Relaxed structures from a DFT study of the etch step (*Ge)SiH3 + *Ge-H → *Ge + *Ge + SiH4(g) (SiH4 leaving, with a neighbour's H; once the site has reacted with 2 H2) on Si0.5Ge0.5(100)-(2×1), with one H on each dimer atom

They can include metastable forms, forms that only their symmetry keeps from distorting, and reference structures, such as a clean host or a free molecule. Many lattices were held, and may come from another functional. Learned potentials proposed many of the starting structures, and made any amorphous part.

A slab (28 Ge, 28 H and 28 Si atoms), relaxed in r2SCAN+rVV10 with the first 32 atoms held:
84
Lattice="11.0667 0 0 0 11.0667 0 0 0 25" pbc="T T F"
H 3.598 0.842 6.015
H 9.121 0.841 6.005
H 4.704 1.916 6.021
H 10.257 1.954 6.036
H 0.807 3.582 6.037
H 6.372 3.599 6.016
H 1.93 4.685 6.029
H 7.483 4.721 6.046
H 9.133 6.326 6.044
H 3.584 6.371 6
H 4.724 7.489 6.036
H 10.237 7.505 6.044
H 0.831 9.102 6.049
H 6.342 9.119 6.042
H 1.928 10.234 6.016
H 7.467 10.225 6.018
Ge 2.767 0 6.959
Ge 8.3 0 6.959
Si 0 2.767 6.959
Ge 5.533 2.767 6.959
Ge 2.767 5.533 6.959
Si 8.3 5.533 6.959
Si 0 8.3 6.959
Si 5.533 8.3 6.959
Si 1.383 1.383 8.343
Ge 6.917 1.383 8.343
Si 4.15 4.15 8.343
Ge 9.683 4.15 8.343
Si 1.383 6.917 8.343
Si 6.917 6.917 8.343
Ge 4.15 9.683 8.343
Ge 9.683 9.683 8.343
Si 2.719 2.815 9.672
Si 0.056 5.512 9.706
Ge 5.538 5.533 9.707
Si 8.261 8.305 9.693
Si 5.55 11.047 9.716
Ge 0.014 0.013 9.784
Ge 8.33 2.752 9.79
Ge 2.734 8.285 9.751
Ge 4.101 1.378 10.976
Ge 9.661 6.888 10.997
Si 1.377 4.142 11.141
Si 6.918 4.171 11.068
Si 1.36 9.636 11.147
Si 9.728 1.404 11.207
Ge 4.173 6.928 11.181
Ge 6.913 9.674 11.175
Ge 5.526 2.765 12.362
Si 8.244 5.572 12.364
Si 2.753 11.056 12.36
Ge 10.999 8.222 12.512
Ge 8.363 0.019 12.622
Si 0.041 2.761 12.562
Ge 2.773 5.517 12.593
Si 5.514 8.311 12.618
Si 1.457 1.298 13.826
Ge 9.559 4.181 13.773
Si 6.942 6.867 13.848
Si 4.112 9.818 13.819
Ge 6.843 1.45 13.932
Ge 4.229 4.077 13.943
Ge 1.406 6.958 14.029
Si 9.753 9.647 13.958
H 10.307 5.245 14.595
Si 5.021 0.47 15.108
Ge 3.27 2.176 15.149
Si 6.048 5.092 15.127
Ge 2.321 8.944 15.114
Si 0.521 10.61 15.085
Ge 7.762 3.335 15.174
Ge 8.311 8.25 15.247
H 0.988 4.166 15.705
Si 1.067 5.622 15.983
H 7.372 9.123 16.096
H 9.118 7.38 16.218
H 5.364 0.043 16.495
H 5.687 5.502 16.515
H 0.202 11.023 16.483
H 2.854 2.507 16.599
H 8.212 2.976 16.607
H 2.722 8.629 16.567
H 2.327 5.855 16.747
H 10.989 6.047 16.826

A slab (28 Ge, 28 H and 28 Si atoms), relaxed in r2SCAN+rVV10 with the first 32 atoms held:
84
Lattice="11.0667 0 0 0 11.0667 0 0 0 25" pbc="T T F"
H 3.598 0.842 6.015
H 9.121 0.841 6.005
H 4.704 1.916 6.021
H 10.257 1.954 6.036
H 0.807 3.582 6.037
H 6.372 3.599 6.016
H 1.93 4.685 6.029
H 7.483 4.721 6.046
H 9.133 6.326 6.044
H 3.584 6.371 6
H 4.724 7.489 6.036
H 10.237 7.505 6.044
H 0.831 9.102 6.049
H 6.342 9.119 6.042
H 1.928 10.234 6.016
H 7.467 10.225 6.018
Ge 2.767 0 6.959
Ge 8.3 0 6.959
Si 0 2.767 6.959
Ge 5.533 2.767 6.959
Ge 2.767 5.533 6.959
Si 8.3 5.533 6.959
Si 0 8.3 6.959
Si 5.533 8.3 6.959
Si 1.383 1.383 8.343
Ge 6.917 1.383 8.343
Si 4.15 4.15 8.343
Ge 9.683 4.15 8.343
Si 1.383 6.917 8.343
Si 6.917 6.917 8.343
Ge 4.15 9.683 8.343
Ge 9.683 9.683 8.343
Si 2.72 2.816 9.671
Si 0.057 5.512 9.706
Ge 5.539 5.531 9.706
Si 8.261 8.306 9.693
Si 5.55 11.047 9.715
Ge 0.014 0.012 9.783
Ge 8.331 2.753 9.791
Ge 2.735 8.285 9.751
Ge 4.105 1.381 10.975
Ge 9.664 6.891 10.995
Si 1.38 4.143 11.14
Si 6.922 4.175 11.069
Si 1.363 9.639 11.146
Si 9.732 1.405 11.206
Ge 4.176 6.93 11.18
Ge 6.915 9.677 11.174
Ge 5.531 2.767 12.361
Si 8.249 5.579 12.365
Si 2.755 11.063 12.359
Ge 11.001 8.227 12.512
Ge 8.364 0.021 12.62
Si 0.043 2.765 12.561
Ge 2.776 5.52 12.59
Si 5.517 8.314 12.617
Si 1.461 1.306 13.826
Ge 9.567 4.191 13.774
Si 6.947 6.874 13.849
Si 4.116 9.824 13.815
Ge 6.848 1.453 13.932
Ge 4.232 4.082 13.94
Ge 1.413 6.964 14.025
Si 9.755 9.653 13.958
H 10.329 5.238 14.602
Si 5.024 0.473 15.107
Ge 3.275 2.181 15.149
Si 6.054 5.095 15.122
Ge 2.326 8.952 15.11
Si 0.524 10.616 15.083
Ge 7.766 3.341 15.17
Ge 8.324 8.25 15.25
H 0.978 4.193 15.764
Si 1.125 5.65 16.001
H 7.392 9.111 16.118
H 9.146 7.37 16.2
H 5.362 0.043 16.495
H 5.7 5.499 16.514
H 0.206 11.026 16.482
H 2.861 2.514 16.599
H 8.207 2.992 16.608
H 2.728 8.641 16.564
H 2.432 5.856 16.691
H 0.043 6.13 16.895

A slab (28 Ge, 28 H and 28 Si atoms), relaxed in r2SCAN+rVV10 with the first 32 atoms held:
84
Lattice="11.0667 0 0 0 11.0667 0 0 0 25" pbc="T T F"
H 3.598 0.842 6.015
H 9.121 0.841 6.005
H 4.704 1.916 6.021
H 10.257 1.954 6.036
H 0.807 3.582 6.037
H 6.372 3.599 6.016
H 1.93 4.685 6.029
H 7.483 4.721 6.046
H 9.133 6.326 6.044
H 3.584 6.371 6
H 4.724 7.489 6.036
H 10.237 7.505 6.044
H 0.831 9.102 6.049
H 6.342 9.119 6.042
H 1.928 10.234 6.016
H 7.467 10.225 6.018
Ge 2.767 0 6.959
Ge 8.3 0 6.959
Si 0 2.767 6.959
Ge 5.533 2.767 6.959
Ge 2.767 5.533 6.959
Si 8.3 5.533 6.959
Si 0 8.3 6.959
Si 5.533 8.3 6.959
Si 1.383 1.383 8.343
Ge 6.917 1.383 8.343
Si 4.15 4.15 8.343
Ge 9.683 4.15 8.343
Si 1.383 6.917 8.343
Si 6.917 6.917 8.343
Ge 4.15 9.683 8.343
Ge 9.683 9.683 8.343
Si 2.746 2.784 9.666
Si 0.065 5.502 9.701
Ge 5.541 5.53 9.745
Ge 2.737 8.282 9.749
Si 8.234 8.323 9.668
Si 5.548 11.048 9.719
Ge 0.003 0.039 9.782
Ge 8.33 2.759 9.794
Ge 9.646 6.917 10.922
Ge 4.128 1.371 11.019
Si 1.403 4.094 11.11
Si 6.97 4.188 11.114
Si 1.378 9.674 11.108
Si 9.726 1.436 11.23
Ge 4.133 6.918 11.222
Ge 6.895 9.679 11.177
Ge 5.559 2.783 12.395
Si 8.348 5.607 12.392
Ge 10.99 8.259 12.392
Si 2.765 11.026 12.393
Ge 8.35 0.033 12.61
Si 0.077 2.78 12.589
Ge 2.716 5.457 12.624
Si 5.501 8.301 12.628
Si 6.97 6.882 13.828
Si 1.466 1.267 13.855
Ge 9.905 4.485 13.852
Ge 1.011 6.692 13.911
Si 9.745 9.641 13.89
Si 4.028 9.696 13.876
Ge 6.902 1.489 13.962
Ge 4.246 4.077 13.986
Si 5.022 0.42 15.122
Si 6.113 5.109 15.117
Ge 2.114 8.689 15.114
Si 0.489 10.547 15.072
Ge 3.294 2.146 15.165
Ge 7.952 3.469 15.155
Ge 8.346 8.251 15.221
H 7.441 9.122 16.108
H 9.187 7.371 16.159
H 0.267 3.211 16.341
H 5.363 0.03 16.521
H 5.789 5.529 16.512
H 0.141 10.935 16.471
H 2.898 2.457 16.627
H 8.272 3.094 16.625
H 2.533 8.425 16.577
H 1.768 5.073 16.708
Si 0.615 4.322 17.26
H 10.516 5.229 17.398
H 0.973 3.764 18.587

A slab (28 Ge, 28 H and 28 Si atoms), relaxed in r2SCAN+rVV10 with the first 32 atoms held:
84
Lattice="11.0667 0 0 0 11.0667 0 0 0 25" pbc="T T F"
H 3.598 0.842 6.015
H 9.121 0.841 6.005
H 4.704 1.916 6.021
H 10.257 1.954 6.036
H 0.807 3.582 6.037
H 6.372 3.599 6.016
H 1.93 4.685 6.029
H 7.483 4.721 6.046
H 9.133 6.326 6.044
H 3.584 6.371 6
H 4.724 7.489 6.036
H 10.237 7.505 6.044
H 0.831 9.102 6.049
H 6.342 9.119 6.042
H 1.928 10.234 6.016
H 7.467 10.225 6.018
Ge 2.767 0 6.959
Ge 8.3 0 6.959
Si 0 2.767 6.959
Ge 5.533 2.767 6.959
Ge 2.767 5.533 6.959
Si 8.3 5.533 6.959
Si 0 8.3 6.959
Si 5.533 8.3 6.959
Si 1.383 1.383 8.343
Ge 6.917 1.383 8.343
Si 4.15 4.15 8.343
Ge 9.683 4.15 8.343
Si 1.383 6.917 8.343
Si 6.917 6.917 8.343
Ge 4.15 9.683 8.343
Ge 9.683 9.683 8.343
Si 2.743 2.785 9.666
Si 0.063 5.501 9.702
Ge 5.542 5.53 9.745
Si 8.234 8.322 9.668
Si 5.546 11.049 9.719
Ge 0.003 0.039 9.782
Ge 8.331 2.758 9.795
Ge 2.736 8.282 9.75
Ge 9.641 6.913 10.923
Ge 4.122 1.368 11.017
Si 1.398 4.091 11.111
Si 6.966 4.184 11.114
Si 1.373 9.67 11.11
Si 9.724 1.434 11.232
Ge 4.13 6.914 11.222
Ge 6.894 9.678 11.176
Ge 5.553 2.779 12.391
Si 8.342 5.603 12.394
Ge 10.984 8.254 12.394
Si 2.76 11.023 12.394
Ge 8.349 0.03 12.611
Si 0.074 2.776 12.594
Ge 2.711 5.453 12.624
Si 5.499 8.299 12.624
Si 6.962 6.879 13.827
Si 1.461 1.261 13.859
Ge 9.9 4.483 13.858
Ge 1.006 6.686 13.914
Si 9.741 9.637 13.893
Si 4.025 9.692 13.873
Ge 6.896 1.486 13.956
Ge 4.24 4.071 13.982
Si 5.02 0.416 15.121
Si 6.1 5.109 15.116
Ge 2.112 8.684 15.115
Si 0.485 10.54 15.076
Ge 3.29 2.14 15.166
Ge 7.937 3.466 15.154
Ge 8.333 8.251 15.221
H 7.42 9.128 16.094
H 9.165 7.377 16.172
H 0.166 3.004 16.294
H 5.365 0.025 16.519
H 5.764 5.535 16.507
H 0.131 10.924 16.475
H 2.896 2.454 16.628
H 8.247 3.077 16.623
H 2.541 8.417 16.574
H 1.576 4.9 16.81
Si 0.47 4.046 17.305
H 10.33 4.877 17.529
H 0.868 3.39 18.574
